Formula & System & Theory & Remark & Result \\
\hline
amorphous InGaZnO_x (In/Ga/Zn molar ratio 2/3/1) & In atom (with a share of the trapped electrons; neighbours O at 2.11, 2.18 and 2.21 Å; nearest metal Ga at 2.63 Å; 3.56 Å from the defect) at interstitial H (charge -1; as a hydroxyl; nearest metals Zn at 2.3 Å, Zn at 2.4 Å, Ga at 2.5 Å, Ga at 2.6 Å and Zn at 2.7 Å) & r2SCAN ΔSCF & not checked against measurements; a learned potential made the glass; metals trap two of the electrons, and in HSE06 such forms are almost never as stable as charge +1; without the cell's charged background, about 0.2 eV higher per unit of positive charge & In 3d core-level binding energy shift relative to the In average in the defect-free film -0.30 eV \\
CH₃ adsorbed on Cl-precovered Mo(110) with 5.3 Cl atoms per nm² & 1.12 nm² cell & RPBE//rev-vdW-DF2 & the same calculation in rev-vdW-DF2 missed its lab check on clean surfaces; the layer rearranges into a higher form than its reference, and a lower one may exist & energy of adsorption (negative = exothermic) -1.38 eV; coverage-induced change in adsorption energy from the clean surface (positive if weaker) 0.66 eV \\